DFT (PBEsol) predicts that ordered Sr0.25Ca0.75Hg2 (Cm) has a mean Ca–neighbor distance (14 nearest neighbors) of 3.395 Å and a mean Sr–neighbor distance (14 nearest neighbors) of 3.415 Å.